compound & case & method & remark & shortest bond length between an Br atom of the adsorbate and an Ru atom of the surface [angstrom] & shortest bond length between an H atom of the adsorbate and an O atom of the surface [angstrom] & O-H(surf)···Br hydrogen bond length (shortest, H···Br) [angstrom] \\
\hline
HBr/RuO$_{2}$(110), clean surface & coverage 0.85 per nm², reacted: split into Br (on Ru) and H (on O), 1 Br-H bond opened & r2SCAN+rVV10 & the slab's magnetism is unchecked; the slab's magnetism is probably much exaggerated & 2.47 & 0.98 & 2.39 \\